* CH2CCHC(a) → CHCCHC(a) + H(a) on the Ru(0001) facet: rev-vdW-DF2 (remark: this method missed its lab check) forward barrier E_a,fwd, referenced to the adsorbed reactant 0.44 eV
* Si2H6* → SiH3SiH2* + H* on Mo(110) already carrying 4.5 × 10¹⁴ N(CH3)2/cm², supercell area of 1.12 nm²: optB88-vdW//rev-vdW-DF2 (remark: the same calculation in rev-vdW-DF2 missed its lab check on clean surfaces' barriers; it may split as it lands; the saddle is mainly another motion than the bond's breaking) forward barrier E_a,fwd, referenced to the adsorbed reactant 0.96 eV